{"formula": "C13H7F4N", "sg": "Pc", "xc": "r²SCAN+rVV10", "shortest C–H bond length [Å]": 1.08, "shortest C–N bond length [Å]": 1.28, "shortest C–F bond length [Å]": 1.34, "minimum C–C interatomic distance [Å]": 1.37}
{"formula": "Zr3Pt2Ga4", "sg": "C2/m", "xc": "DFT (r2SCAN)", "shortest Pt–Ga bond length [Å]": 2.56, "shortest Zr–Ga bond length [Å]": 2.81}
{"formula": "Ni5CuSi3", "sg": "P6_3/mcm", "xc": "DFT (r2SCAN)", "shortest Ni–Si bond length [Å]": 2.23, "shortest Ni–Cu bond length [Å]": 2.46, "minimum Ni–Ni interatomic distance [Å]": 2.46}
{"formula": "VO(SO4)·3H2O", "sg": "P2_1/c", "xc": "r²SCAN+U+rVV10", "shortest H–O bond length [Å]": 0.97, "shortest S–O bond length [Å]": 1.46, "shortest V–O bond length [Å]": 1.58}
{"formula": "Cu6FeO8", "sg": "Fm-3m", "xc": "r²SCAN+U", "shortest Cu–O bond length [Å]": 1.90, "shortest Fe–O bond length [Å]": 2.18}
{"formula": "In2(N2H6)F8·2H2O", "sg": "P-1", "xc": "r²SCAN+rVV10", "shortest H–O bond length [Å]": 0.99, "shortest N–H bond length [Å]": 1.03, "shortest H–F bond length [Å]": 1.51, "shortest In–F bond length [Å]": 2.07}
{"formula": "Sr6Ga2N", "sg": "Fm-3m", "xc": "DFT (r2SCAN)", "shortest Sr–N bond length [Å]": 2.53, "shortest Sr–Ga bond length [Å]": 3.74}
{"formula": "Ti4Mn2Si5", "sg": "Ibam", "xc": "DFT (r2SCAN)", "shortest Mn–Si bond length [Å]": 2.41, "shortest Ti–Si bond length [Å]": 2.45, "minimum Si–Si interatomic distance [Å]": 2.46}
{"formula": "Ag2RuF8", "sg": "C2/m", "xc": "DFT (r2SCAN)", "shortest Ru–F bond length [Å]": 1.87, "shortest Ag–F bond length [Å]": 2.20}
{"formula": "Ti5Ru6Zn", "sg": "Immm", "xc": "DFT (r2SCAN)", "shortest Ti–Ru bond length [Å]": 2.58, "shortest Ru–Zn bond length [Å]": 2.67}
{"formula": "La3InSn2", "sg": "Pnma", "xc": "DFT (r2SCAN)", "shortest In–Sn bond length [Å]": 2.92, "shortest La–In bond length [Å]": 3.22, "shortest La–Sn bond length [Å]": 3.23}
{"formula": "YPd3Sn2", "sg": "P6_3/mmc", "xc": "DFT (r2SCAN)", "shortest Pd–Sn bond length [Å]": 2.70, "shortest Y–Pd bond length [Å]": 3.06}